According to rVV10, Cu3AlIn2Se6 (space group C2) has a volumetric mass density of 5.431 g/cm³, a nearest-neighbor distance averaged over all atoms of 2.552 Å, a lattice parameter a of 12.53 Å, a unit-cell edge length b of 5.803 Å, a unit-cell parameter c of 8.058 Å and an interaxial angle β in the conventional cell of 106.0 deg. According to r2SCAN, AlCs4Ga3H8 (space group #8) has a volumetric mass density of 3.527 g/cm³, a lattice parameter a of 12.19 Å, a unit-cell edge length b of 9.451 Å, a unit-cell parameter c of 7.039 Å, an interaxial angle β in the conventional cell of 115.7 deg and a mean nearest-neighbour (NN) distance of aluminum for a coordination number of 2 of 1.665 Å.